First-principles data

When Zn(C3H2O2N3)(HCO2) in #29 is calculated with r²SCAN, the shear modulus is 5 GPa and the Young's modulus is 14 GPa. We ran r2SCAN+rVV10 with HSE06 band edges on the α-CdP2(010)/cubic InSb(110) interface and found that its valence offset (film less substrate) is -0.117 eV and its conduction offset (film less substrate) is 1.91 eV. When R-3c Ti2O3(0001) on P-4m2 CdZnTe2(100) [zincblende (110)] is calculated with r2SCAN+rVV10 (remark: this method failed a lab check: work of separation), the work of separation is 1.08 J/m². We ran r2SCAN+rVV10 on cubic RuAl(110)/cubic La2O3(110) and found that its shortest distance across is 1.77 Å and its interface dipole is 2.54 eV. We ran r2SCAN+rVV10 with HSE06 band edges on Fm-3m SrO(100) on Fd-3m La2Zr2O7(110) and found that its valence offset (film less substrate) is 0.618 eV and its conduction offset (film less substrate) is -0.154 eV. When ordered Ba0.5Sr0.5Pb3 in #160 is calculated with r²SCAN, the computed band gap is 0.0 eV. When the cubic CdTe(110)/monazite-type LaVO4(001) interface is calculated with r2SCAN+rVV10 with HSE06 band edges, the valence offset (film less substrate) is 3.19 eV and the conduction offset (film less substrate) is -0.633 eV. We ran r2SCAN+rVV10 on P63/mmc Ti(10-11) on Fm-3m LiF(100) (remark: this method failed a lab check: work of separation) and found that its work of separation is 0.622 J/m².